compound & symmetry & case & method & remark & result \\
\hline
orthorhombic Cs2Ni3S4 & Fmmm & - & HISS & - & theoretical E_g^dir 3.411 eV \\
Y5SbBi4 & I4/m & (110) surface, 13.9 Å film & MACE-MPA-0 (machine-learned potential) & - & surface formation energy 0.74 J/m² \\
trigonal Ti2AgCu3 & P3m1 & - & DFT-PBEsol & without LO-TO splitting & ω_max(Γ) 255 cm-1 \\
YLuAu6 & Pmm2 & - & AM05 & doubtful: it includes the strain energy of another functional's geometry & ΔE_f -0.69 eV/atom \\
monoclinic W3ReSe7Te & Pm & - & DFT (LDA) & - & density of states within about 0.4 eV of the Fermi energy 0.225 states/eV per atom \\
monoclinic BaSr3Cu2Si4O14 & Cm & - & DFT-PBEsol & - & theoretical band-gap energy 0.25 eV \\
NaLi3H4Se4 & P2 & - & DFT (r2SCAN) & - & shear sound speed (polycrystalline) 1.509 km/s; Debye temperature Θ_D from the average sound velocity 186.6 K \\
triclinic NaLiMnI3Br & P1 & - & r2SCAN+rVV10 & - & directional harmonic mean hole mass ⟨1/m_h*⟩⁻¹ 1.359 m₀; maximum spin magnetic moment on a single atom 4.477 μB \\
trigonal HfZrMoS6 & P312 & - & MN12-SX & - & theoretical band-gap energy 0.00 eV \\
alpha-B & R-3m & Ni substituting for B (7-fold site), 1 in 48 & hybrid DFT (HSE06) & doubtful: it includes the strain energy of another functional's geometry & ΔE_sub 1.80 eV \\
Y5Sc3As8 & R-3m & neutral Sc-on-Y antisite (site 2 of 3), 32-atom cell, from the pure elements & mBEEF & - & formation enthalpy 0.42 eV \\
rhombohedral Co2CuSn4 & R-3m & - & MACE-MPA-0 (machine-learned potential) & - & mean atomic volume 18.9 Å³ per atom \\
Nb3CrC4 & Pm-3m & - & DFT-PBEsol & - & density of states within about 0.4 eV of the Fermi energy 0.434 states/eV per atom; spin polarisation of the electronic states near the Fermi level 13.17 %; maximum spin magnetic moment on a single atom 1.952 μB \\
Ir2Co5 & C2/m & (001) surface, 11.2 Å film & DFT (r2SCAN) & - & spin polarisation of the electronic states near the Fermi level -63.36 %; maximum spin magnetic moment on a single atom 2.224 μB \\
monoclinic MgZn4 & C2/m & substitutional Ga on the Zn site (Ga_Zn) (site 1 of 2), 1-in-24 replacement & DFT (r2SCAN) & - & ΔE_sub -0.06 eV \\
tetragonal CdZnSi2As4 & I-4 & - & DFT (r2SCAN) & - & conduction-band effective mass 0.10 m₀ \\
InGaSeTe & P3m1 & sheet, 2 layers & HISS & - & theoretical E_g^dir 1.198 eV \\
tetragonal TiTaCo2Al4 & P4mm & - & vdW-DF & - & density of states within about 0.4 eV of the Fermi energy 0.703 states/eV per atom \\
CuInSiTe4 & I-4 & Se substituting for Te, 1 in 20 & B3PW91 & - & theoretical width of the largest electronic gap close to E_F 2.212 eV; theoretical electronic gap between occupied and empty levels 2.212 eV \\
monoclinic Hf7TiC8 & C2/m & - & PET-MAD-S 1.6 (machine-learned potential) & - & ΔE_f -1.10 eV/atom \\
V5GaAl2 & - & (100) film, about 9 Å thick ({110} on the underlying tetragonal axes), with Mg for the outermost Al & DFT (r2SCAN) & - & density of states within about 0.2 eV of the Fermi energy 0.835 states/eV per atom \\
tetragonal Ba2Mg3AlGe4 & P-4m2 & substitutional As on the Ge site (As_Ge) (site 1 of 3), with 25% arsenic & vdW-DF-C09 & - & density of states within about 0.4 eV of the Fermi energy 0.230 states/eV per atom \\
orthorhombic PtGeTe & Pca2_1 & neutral Pt-on-Ge antisite defect (Pt_Ge), 24-atom supercell, referenced to the pure elements & AM05 & doubtful: it includes the strain energy of another functional's geometry & formation enthalpy 2.35 eV \\
monoclinic Co8Ni3 & C2/m & - & hybrid DFT (HSE06) & doubtful: the cells may be in different spin or electronic states, so their differences needn't come from the stated change & net magnetization 1.62 Bohr magnetons per atom \\
orthorhombic Ta3NbP4 & Imm2 & neutral vacant Nb site (Va_Nb), 32-site supercell & DFT-PBEsol & - & density of states within about 0.4 eV of the Fermi energy 0.374 states/eV per atom \\
Ti3InN & C2/m & (100) surface, 8.9 Å film & r2SCAN+SOC & - & WF 3.92 eV \\
trigonal ZrTi2Te6 & P-31m & substitutional Ta on the Ti site (Ta_Ti), 1-in-6 replacement & rev-vdW-DF2 & - & ΔE_sub 1.24 eV \\
trigonal CaMg6Y2 & P-31m & neutral vacant Ca site (Va_Ca), 54-atom supercell, referenced to the pure elements & DFT (r2SCAN) & - & formation enthalpy 1.34 eV \\
monoclinic ZrFe5Ga7 & C2 & neutral vacant Ga site (Va_Ga) (next to 4 Fe and 6 Ga), 26-site supercell & DFT (r2SCAN) & - & average displacement of first-nearest-neighbor atoms away from the defect site -0.110 Å; maximum change in position of a host atom 0.265 Å \\
orthorhombic Zn3STe2 & C222 & - & DSH & - & theoretical width of the largest electronic gap close to E_F 1.306 eV; theoretical electronic gap between occupied and empty levels 1.306 eV \\
GaS & R-3m & Ti substituting for Ga, 7.14% Ti & optB86b-vdW & - & total spin moment m_s of the cell 0.999 μB; maximum spin magnetic moment on a single atom 0.797 μB \\
Sc5AuAl4 & P4/mmm & (110) surface, 4.8 Å film & HSEsol & - & theoretical band-gap energy 0.00 eV \\